Computed values

At the r²SCAN+rVV10 level, an α-In2Se3-type monolayer of Al2O3 (uniform polarization reversal at fixed lattice, at the transition state) (remark: not checked against measurements) shows a distance from 6-fold coordinated aluminum to the nearest oxygen atom of 1.76 Å and a maximum Al–O bond length for Al with coordination number 6 of 2.71 Å.